At the LDA level, Al4AsP3 in Pm-3m shows a formation energy of -0.34 eV per atom.
At the r2SCAN level, Sb on the Si site (6-fold site) in benitoite-type BaSi$_{4}$O$_{9}$ (1 in 8) (remark: doubtful) shows a substitution energy of 5.74 eV.
According to r2SCAN, W$_{5}$Ag$_{3}$(100) surface in Immm, No. 71 (8.3 Å film) has a density of states within about 0.2 eV of the Fermi level of 0.764 states/eV per atom.
According to r2SCAN, Cd$_{2}$Pb$_{2}$PAs$_{3}$ in C2, No. 5 has a mean distance from Pb to its 4 nearest neighbours of 2.699 Å.
At the LDA level, a neutral Ga-site vacancy (site 2 of 4) in Ga$_{4}$AlAsSb$_{4}$ in Cm, No. 8 (30-atom cell, from the pure elements) (remark: doubtful: it includes the strain energy of another functional's geometry) shows a formation energy of 2.55 eV.
At the HSEsol level, Nb$_{4}$Au(100) surface in C2/m, No. 12 (20.2 Å film) shows a calculated band gap of 0.00 eV.
According to r2SCAN, a neutral Ga vacancy (next to 3 P and 1 S) in In2Ga3P3S3 in Pm (33-atom cell) has a mean outward shift of the defect site's first shell of neighbours of -0.403 Å and a largest shift of a host atom of 1.379 Å.
At the HSE06 level, Mg$_{2}$RhAl$_{3}$(10$\bar{1}$0) surface in P6$_{3}$/mmc, No. 194 (4.5 Å film) (remark: doubtful: it includes the strain energy of another functional's geometry) shows a surface energy of 1.09 J/m².
At the PBEsol level, F on the O site (site 3 of 6) in ZnIn$_{2}$VO$_{6}$ in P1, No. 1 (1 in 18) (remark: doubtful) shows a calculated widest gap near the Fermi level of 1.862 eV.
At the HSE06 level, LaCr$_{2}$P$_{2}$(101) surface in I4/mmm, No. 139 (7.1 Å film) shows a net magnetic moment of 1.27 μB per atom.
At the WC level, a neutral interstitial Li atom in SnSi$_{5}$ in Cmc2$_{1}$, No. 36 (36-atom cell) shows a density of states within about 0.4 eV of the Fermi level of 0.171 states/eV per atom.
According to HSE06, a (100) film of PdAg4Sn (about 9 Å thick (on the ordered crystal's own axes), with Cu for the outermost Ag) has a density of states within about 0.2 eV of the Fermi level of 0.323 states/eV per atom.